First-principles data

According to r2SCAN, B3O6Sb (C2) has a hole effective mass at 6° from the a axis of 1.7 m_e, a hole effective mass along the b axis of 2.9 m_e and a hole eff. mass (6° from ab-plane normal) of 13 m_e.
At the r2SCAN+rVV10 level, ordered Mg0.5Cd0.5Se (Pc) shows a hole effective mass at 7° from the a axis of 0.47 m_e, a hole effective mass along the b axis of 2.6 m_e and a hole eff. mass (7° from ab-plane normal) of 3.1 m_e.
At the r2SCAN level, BFMg2O3 (Pnma) shows an a-axis hole mass mh,a of 4.8 m_e, a mh* along c of 13 m_e and a hole effective mass along the b axis of 27 m_e.
At the r2SCAN level, LaAg2BiO2Se2 (P4mm) shows a mh (∥ ab) of 0.62 m_e and a mh* along c of 21 m_e.
At the r2SCAN level, O20Sn9Ti (C2/m) shows a valence-band hole effective mass at an angle of 24° to c of 1.5 m_e, a hole effective mass along the b axis of 1.5 m_e and an effective mass of holes at an angle of 2° to [101] of 2.0 m_e.
According to r2SCAN+rVV10, BaNa2Rb2Sb2 (R-3m) has a mh (∥ ab) of 1.0 m_e and a mh* along c of 1.7 m_e.
At the r2SCAN level, IrO6PuSr (P-31c) shows a mh (∥ ab) of 3.9 m_e and a mh* along c of 5.9 m_e.
At the r2SCAN+rVV10 level, Br6PoRb2 (I4/m) shows a mh (∥ ab) of 1.3 m_e and a mh* along c of 13 m_e.
At the r2SCAN+rVV10 level, CaCl6Cs2Tl2 (C2/m) shows a valence-band hole effective mass at an angle of 7° to c of 1.2 m_e, a hole effective mass along the b axis of 4.2 m_e and a hole effective mass at 7 degrees from the direction perpendicular to the bc plane of 4.4 m_e.
At the r2SCAN+rVV10 level, Cl5HgNp (P-1) shows a hole mass mh at 2° off the b-axis of 16 m_e and a hole effective mass at 2 degrees from the direction perpendicular to the bc plane of 41 m_e.
At the r2SCAN level, Na3O12Pu4 (P-1) shows an effective mass of holes at an angle of 5° to [101] of 1.7 m_e, an effective mass of holes at an angle of 5° to [011] of 7.1 m_e and an effective mass of holes at an angle of 6° to [110] of 16 m_e.
According to r2SCAN+rVV10, W3Te4Se2 (P-6m2) has a mh (∥ ab) of 0.52 m_e and a mh* along c of 14 m_e.
At the r2SCAN level, calcium selenogallate (Fddd) shows a mh* along c of 0.55 m_e, an a-axis hole mass mh,a of 0.98 m_e and a hole effective mass along the b axis of 1.4 m_e.
At the r2SCAN level, InNaO7P2 (C2) shows a hole eff. mass (10° from ab-plane normal) of 1.9 m_e, a hole effective mass along the b axis of 4.6 m_e and a hole effective mass at 10° from the a axis of 12 m_e.
At the r2SCAN+U level, Li2NiO8Sn3 (R-3m) shows a mh (∥ ab) of 12 m_e.
At the r2SCAN+U level, Mn2ThO6 (C2/m) shows a hole effective mass along the b axis of 1.8 m_e, an effective mass of holes at an angle of 6° to [101] of 3.0 m_e and an effective mass of holes at an angle of 14° to [10−1] of 14 m_e.
At the r2SCAN+rVV10 level, RbPCl4 (C2/m) shows a hole effective mass along the b axis of 1.0 m_e and an a-axis hole mass mh,a of 7.0 m_e.
At the r2SCAN level, Ag3S4V (Pmn21) shows a hole effective mass along the b axis of 0.71 m_e, an a-axis hole mass mh,a of 0.75 m_e and a mh* along c of 1.4 m_e.
At the r2SCAN level, ClLuMoO4 (P-1) shows a mh* along c of 0.66 m_e and an effective mass of holes normal to the (100) plane of 30 m_e.
According to r2SCAN+rVV10, Li2Na2Se4Ti (I-42m) has a mh (∥ ab) of 2.0 m_e and a mh* along c of 7.2 m_e.
At the r2SCAN+U level, F6TiV (R-3) shows a mh (∥ ab) of 12 m_e and a mh* along c of 7.5 m_e.
According to r2SCAN+U+rVV10, Cl2F2FeTl2 (C2/m) has a hole effective mass along the b axis of 9.2 m_e.
According to r2SCAN+rVV10, Mg4MnTe4S (I-4) has a mh (∥ ab) of 5.8 m_e and a mh* along c of 2.5 m_e.
According to r2SCAN, La8Cu3O16 (P1) has a valence-band hole effective mass at an angle of 19° to c of 2.8 m_e, an effective hole mass at 12 degrees from the direction perpendicular to the a–c plane of 5.7 m_e and a hole effective mass at 15° from the a axis of 10 m_e.